[DFT (r2SCAN)] TiSi2 (space group Cmcm, no. 63), Bi diffusion via vacancies, on Si's site, paired with a vacancy of Si, axes a < c < b: net Bader charge of the Bi atom in the transition state = -0.33 e, local magnetic moment on Bi in the transition state = 0 μ_B, saddle-point relaxation volume = 11.1 Å^3, d_min(Bi-Si) at the TS = 2.68 Å, d_min(Bi-Ti) at the TS = 2.72 Å
[DFT (r2SCAN)] Mo (space group Im-3m, no. 229), Bi diffusion via vacancies, on Mo's site, paired with a vacancy of Mo: net Bader charge of the Bi atom in the transition state = -0.37 e, local magnetic moment on Bi in the transition state = 0 μ_B, saddle-point relaxation volume = 1.0 Å^3, d_min(Bi-Mo) at the TS = 2.78 Å
[DFT (r2SCAN)] Ni2Si (space group Pnma, no. 62), Ni-site Bi, the lowest of the inequivalent sites: q_Bader(Bi) = 0.39 e, μ(Bi) = 0 μ_B, trace of the relaxation volume tensor = 19.9 Å^3, shortest Bi-Ni interatomic distance = 2.62 Å, shortest Bi-Si interatomic distance = 2.66 Å